DFT results

hydroxylated (101) surface of α-cristobalite SiO₂, 4.9 OH nm⁻², all single silanols, reaction O-SiMe3* + ZnEt2 → O-ZnEt* + SiMe3Et (inhibitor's displacement; following O-H* + SiMe3(NMe2) → O-SiMe3* + HNMe2; the grafted Si is bonded to one O of the surface), 1.63 nm² cell / r2SCAN+rVV10 / transition-state interatomic distance of the Zn–O bond made in the reaction 2.12 Å / transition-state interatomic distance of the Si–C bond made in the reaction 2.33 Å / TS bond length of the Si–O bond that is cleaved 1.97 Å / TS bond length of the Zn–C bond that is cleaved 2.10 Å / lower bound on the imaginary frequency of the transition state 139 cm-1